[r2SCAN+rVV10] hydroxylated monoclinic HfO2(-111), with 2.3 terminal OH and 2.3 bridging OH per nm², reaction O-H* + Hf(NMe2)4 → O-Hf(NMe2)3* + HNMe2 (Hf(NMe2)4 = tetrakis(dimethylamido)hafnium) at a full inhibitor layer of (dimethylamino)trimethylsilane (bound by SiMe3(NMe2) + H* → SiC3H9* + C2H7N; 3.1 per nm²), less one molecule per cell,, 1.31 nm² cell (remark: not checked against measurements; a surface atom is drawn up, over an unknown barrier; other bonds change too; the reference layer relaxed to a lower form): E(separated products) − E(separated reactants) = -1.37 eV